{"formula": "tetragonal Ir2MgMo", "sg": "P4/mmm", "case": "Pt_Ir, site fraction 1/16", "xc": "vdW-DF", "remark": "doubtful: it includes the strain energy of another functional's geometry", "substitution energy E_sub [eV]": -0.43}
{"formula": "monoclinic S3SeZr2", "sg": "C2/m", "xc": "DFT (LDA)", "calculated minimum direct band gap [eV]": 0.706}
{"formula": "monoclinic Br6CuPd", "sg": "C2/m", "case": "two-dimensional crystal, 1L", "xc": "HSE12", "net magnetic moment μ [μ_B/atom]": 0.12}
{"formula": "tetragonal La5PtZn4", "sg": "P4/mmm", "case": "(101) facet, d_slab = 14.5 Å", "xc": "optB88-vdW", "density of states within about 0.2 eV of the Fermi energy [states/eV per atom]": 1.011}
{"formula": "tetragonal BaO6SnTi2", "sg": "P4mm", "case": "F_O (site 4 of 4), site fraction 1/24", "xc": "DFT-PBEsol", "substitution energy E_sub [eV]": -0.32}
{"formula": "triclinic FeMgO5P", "sg": "P1", "xc": "r2SCANh", "calculated max. energy gap near E_F [eV]": 2.801, "calculated E_LUMO − E_HOMO [eV]": 2.801, "largest single-site spin moment (m_max) [μ_B]": 4.010}
{"formula": "Ti2Pt3", "sg": "Cmcm", "xc": "DFT-HSE06", "density of states within about 0.2 eV of the Fermi energy [states/eV per atom]": 0.430}
{"formula": "YPtAg", "sg": "Cmcm", "case": "(010) surface, 9.5 Å film", "xc": "rev-vdW-DF2", "remark": "doubtful: it includes the strain energy of another functional's geometry", "surface energy γ [J m⁻²]": 1.69}
{"formula": "orthorhombic Mo2NbSe8Ti", "sg": "Pmm2", "case": "Te_Se (next to 1 Mo and 2 Ti), site fraction 1/16", "xc": "rev-vdW-DF2", "density of states within about 0.4 eV of the Fermi energy [states/eV per atom]": 0.630}
{"formula": "tetragonal Pd2Pt5Zn", "sg": "I4/mmm", "case": "Al_Pt (next to 8 Pt and 4 Zn), site fraction 1/25", "xc": "DFT-PBEsol", "substitution energy E_sub [eV]": -2.18}
{"formula": "orthorhombic Ga2GeO4", "sg": "Ama2", "case": "N_O (site 1 of 3), site fraction 1/24", "xc": "DFT-r2SCAN", "net spin magnetic moment per cell [μ_B]": 1, "largest single-site spin moment (m_max) [μ_B]": 0.589}
{"formula": "Sn3Ge12Si", "sg": "P3m1", "case": "Al substituting for Sn (site 2 of 3), 1 in 9", "xc": "r2SCAN+rVV10", "remark": "doubtful", "net spin magnetic moment per cell [μ_B]": 0.296, "largest single-site spin moment (m_max) [μ_B]": 0.027}